## orthorhombic RuPtPdNi (Pmmm, no. 47)
PET-OMat-S (machine-learned potential) results
formation energy: 0.14 eV per atom

## Cu4InGa3O8 (P-3m1)
MACE-MPA-0 (machine-learned potential) results
formation energy: -1.39 eV per atom